Calculated properties

At the optB88-vdW level, Ir5Si3 (Cmmm) shows an electronic DOS in a window of about ±0.2 eV centered on the Fermi energy of 0.282 states/eV per atom.
At the TM level, Zn2Pd4Sc3 (C2/m) (remark: doubtful: the cell isn't fully relaxed) shows an electronic DOS in a window of about ±0.2 eV centered on the Fermi energy of 0.494 states/eV per atom.
At the DD-r²SCANH level, ZrLa2CaO6 (R-3) shows a calculated lowest direct band-gap energy E_dir of 6.812 eV and a median optical transition energy of 10.91 eV.
According to r2SCAN, antiperovskite Yb3AlC (Pm-3m) (remark: doubtful: two programs disagree under PBEsol) has a ⟨dNN⟩ of 2.685 Å, a unit-cell parameter a of 4.959 Å and an average Al-site bond length (12 nearest neighbors) of 3.506 Å.
According to SCAN, CsAsF4 (C2) (remark: doubtful) has a direction-averaged hole mass mh (harmonic mean) of 5.737 m₀.
According to PBEsol, V3Ta5 (P4/mmm) has a volume of 15.9 Å^3/atom.
At the PBEsol level, ZnBeTe2 (P-4m2) (+1.5% isotropic strain within the (001) plane) shows a strain component in the direction normal to (001) of -1.476 %.
According to HSE06, MgCs2GeS4 (I-42m) has a formation enthalpy of -1.09 eV atom⁻¹.
At the PBEsol level, BeZn2Se2Te (P3m1) shows a direction-averaged hole mass mh (harmonic mean) of 0.272 m₀, a G_Hill of 32.45 GPa, a polycrystalline Young's modulus (Hill) of 83.21 GPa, a stiffness matrix element C11 of 112.9 GPa and a stiffness matrix element C12 of 41.24 GPa.
According to vdW-DF, NbW2S5Te (Cm) (-1.5% biaxial strain in the (010) plane, other dimensions held) has an electronic DOS in a window of about ±0.2 eV centered on the Fermi energy of 0.373 states/eV per atom.
At the r2SCAN level, AlRuZr4C2 (P-6m2) shows a volume of 16.5 Å^3/atom.
According to SOGGA11, CH4N2Se (P4/nmm) (under 1 GPa) has a direction-averaged hole mass mh (harmonic mean) of 2.261 m₀.
According to r2SCAN, Mg5SrP4 (P-3m1) (under +2.25% shear between [11-20] and [0001]) has an E(ε) − E(0) of 1.261 meV atom⁻¹ and a shear stress component of 0.848 GPa.
At the HSE06 level, Hf2ZnAl (Amm2) shows a calculated energy gap of 0.00 eV.
According to PBEsol, Sn2PdPt3Y2 (P3m1) has a volume of 19.7 Å^3/atom.
At the LDA level, Hg4SSe2Te (Pmm2) (under 2 GPa) shows a calculated energy gap of 0.00 eV.